{"formula": "amorphous HfO2 with 6.7 × 10¹⁴ F atoms/cm²", "case": "reaction [C6H6N]H* + Ru(EtCp)2 → [C6H6N]Ru(EtCp)* + EtCpH (Ru(EtCp)2 = bis(ethylcyclopentadienyl)ruthenium) at a full inhibitor layer of aniline (bound by aniline → aniline*; 3.3 per nm²), less one molecule per cell,, 10 Pa gas pressure, 1.19 nm² cell", "xc": "transition-state theory on HSE06-D3(BJ)//r2SCAN+rVV10", "remark": "not checked against measurements; an unconfirmed saddle; one patch of a glass that a learned potential made; other bonds change too; the slab has a lower form; with estimated vibrations", "Arrhenius activation energy of the reaction from the adsorbed state (250 °C) [eV]": 3.36, "log10 of the rate constant of the reaction from the adsorbed state in s⁻¹ (250 °C)": -19.0, "log10 of the reverse rate constant in s⁻¹ (250 °C)": 4.3, "log10 of the reaction probability per collision (250 °C)": -26.5}